Computed values

PBEsol ΔSCF on r2SCAN geometries gives the complex formed by a Cd vacancy and Te-site I in cadmium telluride (charge -1, atom: Te with 3 Cd at 2.77 to 2.79 Å, 2.5 Å from the defect) (remark: such values missed their lab check, which had only other elements) a core-level Te 3d binding-energy shift (relative to the perfect crystal) of -0.65 eV.